| crystal | symmetry | system | functional | remark | result |
|---|---|---|---|---|---|
| Heusler MnRh2Al | - | (110)-oriented surface, film thickness 8.4 Å | GGA-PBEsol | - | work function 4.75 eV |
| PrTeCl | P4/nmm | substitutional Se on the Cl site, doped with 25% selenium | HSE | - | theoretical widest gap near the Fermi level 0.679 eV; theoretical gap between filled and empty levels 0.000 eV |
| In7Te10 | R32 | substitutional Ni on the In site (site 1 of 3), 1-in-14 replacement | HSE | doubtful | theoretical widest gap near the Fermi level 0.423 eV; net spin moment of the cell 1 μB |
| TaMoCo5Al | Amm2 | - | HSE | - | density of states within about 0.4 eV of the Fermi level 0.500 states/eV per atom |
| BaEu2Cu6Al3 | C2/m | - | r²SCAN | - | formation energy -0.25 eV per atom |
| UTcC2 | Pnma | (001)-oriented surface, film thickness 16.4 Å | MS-PBEl | - | density of states within about 0.2 eV of the Fermi level 1.329 states/eV per atom |
| Cd2Zn2SeTe3 | P3m1 | substitutional Sb on the Te site (site 2 of 3), 1-in-12 replacement | HSE | - | theoretical widest gap near the Fermi level 0.536 eV; theoretical gap between filled and empty levels 0.000 eV |
| hexagonal Gd2O3 | P-3m1 | (0001)-oriented surface, film thickness 17.5 Å | LDA | - | largest spin moment on one atom 6.870 μB |
| MgMnZn6 | Amm2 | (010)-oriented surface, film thickness 4.1 Å | PBEsol+DMFT | - | largest lasting moment of a d shell in the paramagnet 3.027 μB; largest instantaneous moment of a d shell 3.214 μB |
| CaPt6B2 | P6/mmm | (10-11)-oriented surface, film thickness 3.6 Å | HSE | - | work function 4.71 eV |
| Be3HgTe3S | R3m | - | MACE-MPA-0 (machine-learned potential) | - | shear modulus (Hill average) 31.51 GPa; Young's modulus (Hill average) 80.46 GPa; highest zone-centre vibration of the computed cell 479.3 cm⁻¹; energy of mixing from Be3HgTe4 and Be3HgS4 in the P-43m structure 38.16 meV/atom; Poisson's ratio (Hill average) 0.277; longitudinal speed of sound in a polycrystal 4.249 km/s |
| Pd2Si | P31m | substitutional W on the Si site (site 2 of 2), 1-in-9 replacement | HSE | - | substitution energy 3.55 eV |